According to r2SCAN+rVV10, iodine pentachloride (space group Pm, no. 6) has an Im ε_inter at ħω = 0.5 eV of 8.4, an Im ε_inter at ħω = 0.75 eV of 8.3, an Im ε_inter at ħω = 1 eV of 5.5, an Im ε_inter at ħω = 1.25 eV of 2.4, an Im ε_inter at ħω = 1.5 eV of 2.4 and an Im ε_inter at ħω = 2 eV of 1.9. At the r²SCAN level, ScHfSnC (space group P63mc) shows an Im ε_inter at ħω = 0.5 eV of 52, an Im ε_inter at ħω = 0.75 eV of 39, an Im ε_inter at ħω = 1 eV of 29, an Im ε_inter at ħω = 1.25 eV of 22, an Im ε_inter at ħω = 1.5 eV of 18 and an Im ε_inter at ħω = 2 eV of 19. According to r²SCAN, Al2ZnTi5 (space group I4/mmm, no. 139) has an Im ε_inter at ħω = 0.5 eV of 62, an Im ε_inter at ħω = 0.75 eV of 67, an Im ε_inter at ħω = 1 eV of 48, an Im ε_inter at ħω = 1.25 eV of 40, an Im ε_inter at ħω = 1.5 eV of 27 and an Im ε_inter at ħω = 2 eV of 17. At the r²SCAN level, GaRu3V2 (space group P4/mmm, no. 123) shows an Im ε_inter at ħω = 3 eV of 30 and an Im ε_inter at ħω = 5 eV of 11. At the r²SCAN level, Cu2InSnS4 (space group I-42m) shows an Im ε_inter at ħω = 0.5 eV of 0.00, an Im ε_inter at ħω = 0.75 eV of 0.23, an Im ε_inter at ħω = 1 eV of 2.5, an Im ε_inter at ħω = 1.25 eV of 4.3, an Im ε_inter at ħω = 1.5 eV of 7.2 and an Im ε_inter at ħω = 2 eV of 2.9. At the r2SCAN+rVV10 level, In6RhSb2 (space group P-62m, no. 189) shows an Im ε_inter at ħω = 3 eV of 17 and an Im ε_inter at ħω = 5 eV of 4.7. According to r²SCAN, Mg6LaSr (space group Amm2, no. 38) has an Im ε_inter at ħω = 0.5 eV of 99, an Im ε_inter at ħω = 0.75 eV of 50, an Im ε_inter at ħω = 1 eV of 35, an Im ε_inter at ħω = 1.25 eV of 28, an Im ε_inter at ħω = 1.5 eV of 21 and an Im ε_inter at ħω = 2 eV of 13. According to r²SCAN, GaHf2Ge (space group P21/m, no. 11) has an Im ε_inter at ħω = 0.5 eV of 17, an Im ε_inter at ħω = 0.75 eV of 19, an Im ε_inter at ħω = 1 eV of 23, an Im ε_inter at ħω = 1.25 eV of 20, an Im ε_inter at ħω = 1.5 eV of 18 and an Im ε_inter at ħω = 2 eV of 19.